We ran HSE06 on Ti substituting for Sc (site 3 of 3) in ScInN2 [P1] (1 in 6) (remark: doubtful: it includes the strain energy of another functional's geometry) and found that its substitution energy E_sub is 1.18 eV.
We ran optB86b-vdW on gold at the copper position (site 1 of 2) in hexagonal Cu6ZnGa [P-6m2] (sublattice concentration 1/18) (remark: doubtful: it includes the strain energy of another functional's geometry) and found that its substitution energy E_sub is -0.03 eV.
We ran PBEsol on germanium at the bismuth position in cubic Pd6BBi2 [Fm-3m] (sublattice concentration 1/8) (remark: doubtful) and found that its substitution energy E_sub is 0.05 eV.
We ran HSE06 on Mn substituting for Si in Fe5B2Si [I4/mcm] (1 in 4) and found that its substitution energy E_sub is 2.45 eV.
We ran BEEF-vdW on cadmium at the aluminum position (12-fold site) in cubic Ti6Ni7Al16 [Fm-3m] (sublattice concentration 1/16) and found that its substitution energy E_sub is 1.91 eV.
When phosphorus at the boron position in tetragonal Co2B [I4/mcm] (sublattice concentration 1/8) is calculated with PBEsol, the substitution energy E_sub is -0.11 eV.
When nickel at the platinum position in orthorhombic TiTaPtAl3 [Amm2] (sublattice concentration 1/6) is calculated with BEEF-vdW (remark: doubtful: it includes the strain energy of another functional's geometry), the substitution energy E_sub is 0.99 eV.
When P substituting for S (site 1 of 3) in HfSnS3Se [Imm2] (1 in 12) is calculated with LDA (remark: doubtful: it includes the strain energy of another functional's geometry), the substitution energy E_sub is 2.56 eV.
We ran HSE06 on silicon at the germanium position in trigonal Ca3IrIn3Ge2 [P31m] (sublattice concentration 1/6) and found that its substitution energy E_sub is 0.41 eV.
When zinc at the magnesium position (next to 4 Hf and 8 In) in monoclinic Mg3HfIn4 [C2/m] (sublattice concentration 1/12) is calculated with r²SCAN, the substitution energy E_sub is 0.13 eV.
We ran r2SCAN+rVV10 on Al substituting for Fe in Cs4FeO3 [P-1] (1 in 4) (remark: doubtful: it includes the strain energy of another functional's geometry) and found that its substitution energy E_sub is -2.16 eV.
We ran MACE-MPA-0 (machine-learned potential) on chromium at the copper position in L1₁-ordered PtCu (sublattice concentration 1/16) and found that its substitution energy E_sub is 0.15 eV.
When gold at the molybdenum position in monoclinic ZnMoO4 [P2/c] (sublattice concentration 1/4) is calculated with HSE06 (remark: doubtful: it includes the strain energy of another functional's geometry), the substitution energy E_sub is 11.41 eV.
When Mg substituting for Mn in MnAl [Pm-3m] (1 in 16) is calculated with HSE06, the substitution energy E_sub is 0.68 eV.
We ran r2SCAN+rVV10 on arsenic at the sulfur position (site 2 of 3) in a sheet of HfPt2S3Se3 (sublattice concentration 1/9) and found that its substitution energy E_sub is 0.69 eV.
When yttrium at the scandium position in monoclinic wolframite ScNbO4 (sublattice concentration 1/4) is calculated with SOGGA11, the substitution energy E_sub is -0.42 eV.
When Al substituting for Pt in TiPtTe4 [P-3m1] (1 in 4) is calculated with rVV10, the substitution energy E_sub is 0.25 eV.
When selenium at the chlorine position in monoclinic ZrCl2I2 [P2/c] (sublattice concentration 1/12) is calculated with rVV10, the substitution energy E_sub is 2.41 eV.
When phosphorus at the nitrogen position in hexagonal Zr5Al3N [P6_3/mcm] (sublattice concentration 1/4) is calculated with GAM (remark: doubtful: it includes the strain energy of another functional's geometry), the substitution energy E_sub is 0.79 eV.
We ran MACE-MPA-0 (machine-learned potential) on Hf substituting for Y in Y2Sc6O [Fm-3m] (1 in 8) and found that its substitution energy E_sub is -0.07 eV.
We ran MS1 on phosphorus at the selenium position (5-fold site) in triclinic RbSnSe2S [P-1] (sublattice concentration 1/12) (remark: doubtful: it includes the strain energy of another functional's geometry) and found that its substitution energy E_sub is 1.22 eV.
When zinc at the gallium position (site 1 of 3) in rhombohedral InGa3S4 [R3m] (sublattice concentration 1/12) is calculated with r2SCAN+rVV10 (remark: doubtful: it includes the strain energy of another functional's geometry), the substitution energy E_sub is 0.85 eV.
When antimony at the palladium position in tetragonal PdNiGe [P4/nmm] (sublattice concentration 1/8) is calculated with PET-OMat-S (machine-learned potential), the substitution energy E_sub is 2.66 eV.
We ran PET-OMat-S (machine-learned potential) on iodine at the tellurium position in tetragonal VSiTe [P4/nmm] (sublattice concentration 1/8) (remark: doubtful: it includes the strain energy of another functional's geometry) and found that its substitution energy E_sub is 0.35 eV.